{"formula": "HCl-adsorbed anatase TiO₂(001) (10.9 HCl/nm², initially bare)", "case": "lateral cell area of 1.28 nm²", "xc": "r2SCAN+rVV10", "remark": "a rebuilt layer, which a real surface needn't reach; the starting surface has a lower form", "avg. Bader partial charge prior to modification, surface Ti binding 1 added Cl [e]": 2.30, "mean QTAIM (Bader) atomic charge of surface Ti in the modified surface, 1 added Cl attached [e]": 2.31, "mean Ti–O back-bond length before modification, for back bonds that stay intact, surface Ti bonded to 1 of the added Cl [Å]": 1.944, "mean bond distance from surface Ti carrying 1 added Cl to its back-bonded O neighbors, intact bonds, after modification [Å]": 1.921}
{"formula": "initially bare rutile SnO2(110), after replacing 3.1 O per nm² by S", "case": "1.29 nm² cell", "xc": "r2SCAN+rVV10", "remark": "sensitive to the slab's thickness", "avg. Bader partial charge prior to modification, surface Sn binding 1 added S [e]": 2.56, "mean QTAIM (Bader) atomic charge of surface Sn in the modified surface, 1 added S attached [e]": 2.40, "mean Sn–O back-bond length before modification, for back bonds that stay intact, surface Sn bonded to 1 of the added S [Å]": 2.086, "mean bond distance from surface Sn carrying 1 added S to its back-bonded O neighbors, intact bonds, after modification [Å]": 2.088}
{"formula": "initially clean Si(111)-(2×2) adatom–rest-atom surface after adsorption of 7.8 I atoms per nm²", "case": "lateral cell area of 1.53 nm²", "xc": "r2SCAN+rVV10", "remark": "a rebuilt layer, which a real surface needn't reach", "avg. Bader partial charge prior to modification, surface Si binding 1 added I [e]": 0.02, "mean QTAIM (Bader) atomic charge of surface Si in the modified surface, 1 added I attached [e]": 0.44, "⟨d(Si–Si)⟩ of the intact back bonds before modification for surface Si bonded to 1 of the added I atoms [Å]": 2.394, "mean Si–Si back-bond length after modification, intact back bonds of surface Si bonded to 1 added I [Å]": 2.358}
{"formula": "a rearranged form of hydroxylated tetragonal SrTiO3(001), SrO-ended, with OH that bridge two Sr and lattice OH, after adsorbing 0.8 HF per nm²", "case": "1.21 nm² cell", "xc": "r2SCAN+rVV10", "remark": "a rebuilt layer, which a real surface needn't reach", "avg. Bader partial charge prior to modification, surface O binding 1 added H [e]": -1.33, "mean QTAIM (Bader) atomic charge of surface O in the modified surface, 1 added H attached [e]": -1.25, "mean O–Sr back-bond length before modification, for back bonds that stay intact, surface O bonded to 1 of the added H [Å]": 2.537, "mean bond distance from surface O carrying 1 added H to its back-bonded Sr neighbors, intact bonds, after modification [Å]": 2.632}
{"formula": "Ta(110) surface carrying 4.3 adsorbed oxygen atoms per nm², with no termination before adsorption", "case": "lateral cell area of 0.92 nm²", "xc": "r2SCAN+rVV10", "avg. Bader partial charge prior to modification, surface Ta binding 1 added O [e]": -0.12, "mean QTAIM (Bader) atomic charge of surface Ta in the modified surface, 1 added O attached [e]": 0.22, "⟨d(Ta–Ta)⟩ of the intact back bonds before modification for surface Ta bonded to 1 of the added O atoms [Å]": 2.825, "mean Ta–Ta back-bond length after modification, intact back bonds of surface Ta bonded to 1 added O [Å]": 2.829}
{"formula": "initially clean GaN(10-10) with 3.0 adsorbed HBr molecules per nm²", "case": "lateral cell area of 0.99 nm²", "xc": "r2SCAN+rVV10", "avg. Bader partial charge prior to modification, surface N binding 1 added H [e]": -1.59, "mean QTAIM (Bader) atomic charge of surface N in the modified surface, 1 added H attached [e]": -1.50, "mean N–Ga back-bond length before modification, for back bonds that stay intact, surface N bonded to 1 of the added H [Å]": 1.858, "mean bond distance from surface N carrying 1 added H to its back-bonded Ga neighbors, intact bonds, after modification [Å]": 1.938}
{"formula": "Mo(211) surface carrying 16.5 adsorbed nitrogen atoms per nm², with no termination before adsorption", "case": "lateral cell area of 0.97 nm²", "xc": "r2SCAN+rVV10", "remark": "a rebuilt layer, which a real surface needn't reach; its electronic state is in doubt; r2SCAN+rVV10's magnetism here may be an artefact", "avg. Bader partial charge prior to modification, surface Mo binding 1 added N [e]": 0.05, "mean QTAIM (Bader) atomic charge of surface Mo in the modified surface, 1 added N attached [e]": 0.26, "⟨d(Mo–Mo)⟩ of the intact back bonds before modification for surface Mo bonded to 1 of the added N atoms [Å]": 2.714, "mean Mo–Mo back-bond length after modification, intact back bonds of surface Mo bonded to 1 added N [Å]": 2.786}
{"formula": "19.6 O atoms nm⁻² on initially bare Si₀.₅Ge₀.₅(100) with p(2×2) buckled dimers", "case": "lateral cell area of 1.23 nm²", "xc": "r2SCAN+rVV10", "remark": "a rebuilt layer, which a real surface needn't reach; one random arrangement of the alloy", "mean net Bader charge before modification, lifted surface Si atoms bonded to 4 added O atoms [e]": -0.01, "Bader charge after modification (mean), lifted surface Si bonded to 4 added O [e]": 3.34}
{"formula": "initially clean Cu₂O(111) with 9.7 adsorbed HBr molecules per nm²", "case": "lateral cell area of 1.24 nm²", "xc": "r2SCAN+rVV10", "remark": "a rebuilt layer, which a real surface needn't reach", "mean net Bader charge before modification, lifted surface Cu atoms bonded to 3 added Br atoms [e]": 0.64, "Bader charge after modification (mean), lifted surface Cu bonded to 3 added Br [e]": 0.47}
{"formula": "amorphous Si₃N₄ model with F and NH, rearranged, after 3.4 N per square nanometre were each replaced by 3 F", "case": "lateral cell area of 1.16 nm²", "xc": "r2SCAN+rVV10", "remark": "a rebuilt layer, which a real surface needn't reach; one patch of a glass that a learned potential made", "mean net Bader charge before modification, lifted surface Si atoms bonded to 2 added F atoms [e]": 3.23, "Bader charge after modification (mean), lifted surface Si bonded to 2 added F [e]": 3.34, "mean interatomic distance r(Si–N) in the unmodified structure for back bonds that remain intact when surface Si binds 2 added F and is lifted [Å]": 1.720, "average length of the remaining back bonds to N on the modified surface, for lifted surface Si binding 2 added F [Å]": 1.715}